Computed values

DFT-HSE06 gives TiHfSe4 (Pc) an energy of mixing from HfSe2 and TiSe2 in the Pca21 structure of 12.62 meV/atom.